At the DFT (r2SCAN) level, Cu replacing Mo at the peak of the γ-surface path for a 1/2[1-11] displacement on (110) in Mo in Im-3m, cubic shows a Bader charge of Cu (on the site nearest the fault plane) of -0.42 e, a distance from Cu to its nearest atom (on the site nearest the fault plane) of 2.673 Å, a Bader charge of Cu (far from the fault) of -0.36 e, a distance from Cu to its nearest atom (far from the fault) of 2.747 Å and a relaxation volume (far from the fault) of -3.1 Å³.
At the r2SCAN+rVV10 level, the reaction Ru(tmm)(CO)3 → Ru(tmm)(CO)2* + CO (Ru(tmm)(CO)3 = tricarbonyl(trimethylenemethane)ruthenium) at a full inhibitor layer of (dimethylamino)trimethylsilane (bound by SiMe3(NMe2) + H* → SiC3H9* + C2H7N; 2.5 per nm²) on amorphous HfO2 surface bearing 6.7 OH groups per nm² (1.19 nm² surface unit cell) (remark: not checked against measurements; one patch of a glass that a learned potential made) shows a reaction energy (from the separated reactants to the adsorbed products) of 1.69 eV.
At the ωB97M-V/C-PCM//B3LYP-D4 level, the aqueous cleavage of the Al-O bond of Al(OH)2(H2O)-OSi(OH)3 (a cluster model of a silicate of Al) by HO2⁻ (keeping its O-O bond) (pathway with the entering group first bound to the metal, at 1 M etchant with 3 more explicit waters) (remark: this method missed its lab check; the change with temperature is unreliable; the metal has fewer neighbors than in many solids, so may react far more easily than its film; the metal may hold too few waters; ωB97M-V's barriers on metals are below measured ones; forms with a further bridge, which can be much lower, were left out) shows a log10 of the Eyring rate per bond in s⁻¹ (80 °C, 1 mol/L of etchant) of 2.5.
At the LC-ωPBE-D3(BJ)/SMD//B3LYP-D4 level, the aqueous oxidation of the Ge-Si bond of Ge(SiH3)3-SiH3 (a cluster model of SiGe) by HO2⁻ (3 further explicit waters, etchant at 1 mol/L, multistep oxidation) (remark: this method missed its lab check; no saddle was found, so a constrained structure stands in for it) shows a Gibbs energy of the second transition state relative to the separated reactants (Ge-Si breaks, 25 °C) of 32.2 kJ/mol.
At the transition-state theory on ωB97M-V//r2SCAN+rVV10 level, tetrakis(dimethylamido)hafnium adsorbed on a full inhibitor layer of dichlorodimethylsilane (bound by SiMe2Cl2 + H* → SiC2H6Cl* + HCl; 2.6 per nm²), less one molecule per cell, on amorphous Si3N4 with 4.3 NH2 and 4.3 NH per 100 Å² of surface (A = 1.16 nm², P = 10 Pa) (remark: not checked against measurements; one patch of a glass that a learned potential made; the slab has a lower form; with estimated vibrations) shows a log10 of the equilibrium fractional coverage by the intact molecule, ignoring reactions (250 °C) of -6.3.
According to hybrid DFT (HSE06), a missing P atom in zinc-blende GaP (charge 0, spin 1/2, about Cs symmetry, nucleus: P with 4 Ga at 2.35 to 2.38 Å, 4.57 Å from the atom with the most spin, mean of 2 alike) (remark: this charge is never the stable one) has a net spin on the atom (in its Voronoi cell) of 0.038 electrons, a net s spin on the atom (in its PAW sphere) of 0.005 electrons, a net p spin on the atom (in its PAW sphere) of 0.018 electrons and a net d spin on the atom (in its PAW sphere) of 0.001 electrons.
According to PBE0-D3(BJ)//ωB97X-D3(BJ), the gas-phase dissociative ionization e⁻ + RuCp(SiH3)(CO) → RuCp(SiH3) + CO⁺ + 2 e⁻ (remark: not checked against measurements) has a thermochemical threshold energy at 0 K of 16.95 eV.
According to harmonic transition-state theory on optB88-vdW//rev-vdW-DF2, the reaction Ru(tmm)(CO)3* → Ru(CO)3* + tmm* on Ru(0001) precovered with 5.0 O per nm² (1.59 nm² cell, tmm: trimethylenemethane) (remark: the same calculation in rev-vdW-DF2 missed its lab check on clean surfaces' barriers; DFT didn't follow the whole path; may be too fast, as any rise to the separated fragments isn't counted) has a log10 of the forward rate constant in s⁻¹ (200 °C) of 6.0, a log10 of the forward rate constant in s⁻¹ (300 °C) of 7.2, a log10 of the forward rate constant in s⁻¹ (400 °C) of 8.0 and a log10 of the reaction probability per collision from the gas (300 °C, if the layer doesn't block it) of 0.0.
According to ωB97M-V/SMD//B3LYP-D4, the reaction in which peracetic acid oxidizes the Si–Ge bond of the SiGe model cluster SiH(GeH3)2–GeH3 in water (stepwise oxidation mechanism, 3 additional explicit waters, etchant concentration 1 mol/L) (remark: this method missed its lab check; the change with temperature is unreliable; ωB97M-V's barriers for Ge and SiGe are far above those from measured etch rates) has a Gibbs energy barrier at 80 °C (largest rise from the reactants or any minimum reached first) of 131.9 kJ/mol and a log10 of the Eyring rate per bond in s⁻¹ (80 °C, 1 mol/L of etchant) of -6.6.
At the DFT (r2SCAN) level, Ga on Al's site near the interface of amorphous Al2O3 on amorphous InGaZn4O7 (0.1 Å into the amorphous InGaZn4O7 from interface 1, at a site bonded to 5 O, Fermi level at the VBM of amorphous InGaZn4O7, against α-Ga and fcc Al) (remark: one site in one model; not checked against measurements) shows a formation energy (charge 0) of 2.83 eV.
At the rev-vdW-DF2 on r2SCAN+rVV10 geometries level, single Sn atom on freestanding 1H-phase WSe2 monolayer with two Se vacancies on opposite faces at nearest sites (remark: the same calculation in r2SCAN+rVV10 missed its lab check) shows a binding energy (at its deepest site, against the free atom, positive if bound) of 2.83 eV, an energy relative to the free atom (at the transition state for passing through) of 0.25 eV, an energy relative to an adatom on the pristine sheet (at its deepest site) of -1.86 eV and an energy relative to an adatom on the pristine sheet (at the transition state for passing through) of 1.22 eV.
According to HSE06 at r2SCAN's lattice, Hf at the Si position paired with F at the O position in quartz (SiO2) in P3221, trigonal (charge +1, C1 symmetry, local vibrational mode: the only one found about its light atoms, mainly a stretch of Si-F, in a phonon gap) (remark: its lab check passed, but had no case like this; further local modes may be missing) has a harmonic wavenumber of 946 cm-1.
According to r2SCAN+rVV10, a single Rh adatom on bare TiC(100) (remark: this method missed its lab check on metal adatoms) has an adsorption energy from the free atom (negative if bound) of -4.131 eV.
At the DFT (r2SCAN) level, an In atom (bonded to 4 O; to 6 O without the defect; 3.20 Å from the defect) at an O vacancy holding two H (charge +2; as one H on metal and a hydroxyl; the missing O was bonded to 4 In; nearest metals In at 2.1 Å, In at 2.2 Å, In at 2.3 Å, In at 2.7 Å and In at 3.6 Å) in amorphous InGaZnO_x (In/Ga/Zn molar ratio 4/1/1) (remark: such values missed their lab check, which had only other elements; a learned potential made the glass; includes a lasting rearrangement of the glass) shows a quadrupole coupling C_Q of ¹¹⁵In of -325 MHz and a field-gradient asymmetry η of 0.86.
At the r2SCAN+rVV10 level, the reaction C4H9S* → C4H8 + S* + H* at a full inhibitor layer of butanethiol (bound by BuSH + OH* → C4H9S* + H2O; 5.2 per nm²) on amorphous InGaZnO4 with 6.9 OH per nm² (1.16 nm² cell) (remark: one patch of a glass that a learned potential made; other bonds change too; the slab has a lower form) shows a H-O distance at the transition state (a bond that the reaction forms) of 1.19 Å, a S-C distance at the transition state (a bond that the reaction breaks) of 2.38 Å, a C-H distance at the transition state (a bond that the reaction breaks) of 1.43 Å and a lower bound on the transition state's imaginary frequency of 1134 cm-1.
At the scalar-relativistic Hartree-Fock level, an isolated system of one neutral cobalt atom and one neutral germanium atom (most stable electronic state found, E = 0 for the dissociated atoms) (remark: not checked against measurements) shows an interaction energy (0.25 Å apart) of 9015.7 eV, an interaction energy (0.3 Å apart) of 5874.7 eV, an interaction energy (0.35 Å apart) of 4016.4 eV, an interaction energy (0.4 Å apart) of 2698.8 eV, an interaction energy (0.45 Å apart) of 1866.6 eV and an interaction energy (0.5 Å apart) of 1333.8 eV.